Within Stillinger-Weber (force field), CdHgZnTe3 in P3m1 is found to have a shear modulus (Hill average) of 18.21 GPa, a Young's modulus (Hill average) of 48.34 GPa, an elastic constant C11 of 77.04 GPa, an elastic constant C12 of 35.75 GPa, an elastic constant C13 of 31.15 GPa and an elastic constant C33 of 70.72 GPa.
Within HSE06@PBE, anatase HfO2 is found to have a calculated smallest direct gap of 6.471 eV. Measurements on HfO2 (phase not stated) find a smallest direct gap of 5.9 eV.
body-centered tetragonal C was studied in HSE, where its calculated smallest direct gap equals 5.972 eV. In experiments on C (diamond, Fd-3m), the smallest direct gap is 7.35 eV.
Within r²SCAN, TiWVC2 in R3m is found to have a volume of 11 Å³ per atom.
Within PET-OMat-S (machine-learned potential), LiIn in Pm-3m is found to have a bulk modulus of 29 GPa. In the lab, it shows a bulk modulus of 46 GPa (β-brass type, high-pressure phase, zero-pressure value from compression data).
RbBiO3 in Pm-3m was studied in GGA-PBEsol, where its lattice constant a equals 4.257 Å, its density equals 7.369 g/cm³ and its mean distance to the nearest neighbour equals 2.305 Å.
Within GGA-PBE, rhombohedral BiFeO3 (under biaxial strain of +1% in the (0001) plane) is found to have a strain normal to the (0001) plane of -0.678 %.
SiAl2 in P-3m1 was studied in SCAN, where its density of states within about 0.2 eV of the Fermi level equals 0.382 states/eV per atom and its mean Fermi velocity equals 13.72 10⁵ m/s.
EuFe2Ga9 in P6/mmm was studied in PBE+U, where its formation energy equals -0.3 eV per atom.
Within r²SCAN, titanium vanadium oxide (TiVO3) in R3c ((10-10)-plane biaxial strain: +2%, cell clamped out of plane) is found to have a magnetic moment of 0.0 μB per atom.
barium calcium tin oxide (BaCaSn2O6) in P4/mmm was studied in rigid-ion Morse (force field), where its elastic constant C44 equals 82.64 GPa, its Poisson's ratio (Hill average) equals 0.259, its longitudinal speed of sound in a polycrystal equals 6.615 km/s, its transverse speed of sound in a polycrystal equals 3.773 km/s and its elastic Debye temperature equals 524.6 K.
Within MACE-MPA-0 (machine-learned potential), titanium cobalt silicide (TiCoSi) in P-62m is found to have a volume of 13 Å³ per atom.
Within SevenNet-l3i5 (machine-learned potential), titanium tin oxide (Ti2SnO6) in C222 is found to have a volume of 22 Å³ per atom.
Within GGA-PBEsol, indium silver oxide (InAg3O2) in Pmma is found to have a density of states within about 0.4 eV of the Fermi level of 0.181 states/eV per atom.
wurtzite InAs in P63mc was studied in GGA-PBEsol, where its elastic constant C44 equals 21.28 GPa, its Poisson's ratio (Hill average) equals 0.299, its Vickers hardness (empirical estimate) equals 3.889 GPa, its longitudinal speed of sound in a polycrystal equals 4.014 km/s, its transverse speed of sound in a polycrystal equals 2.149 km/s and its elastic Debye temperature equals 234.6 K. In experiments on InAs (F-43m), the Poisson's ratio is 0.28 (polycrystal), the longitudinal speed of sound is 4.35 km/s and the transverse speed of sound is 2.35 km/s. In experiments on InAs (sphalerite, F-43m), the Vickers hardness is 3.3 GPa and the Debye temperature is 249 K (0 K).
Within PBE+U, Li4VReO6 in C2/c is found to have a magnetic moment of 0.3 μB per atom.